First-principles data

Compound  Space group  Theory  Formation energy [eV per atom]
Ti5NiCd2  P4mm, No. 99  r2SCAN meta-GGA  -0.13
La7Cu16TaO32  P2, No. 3  r2SCAN+U  -1.87
HgPt4Te3  P-3m1  r2SCAN meta-GGA  -0.27
TmV31C31H  C2/m  r2SCAN meta-GGA  -0.52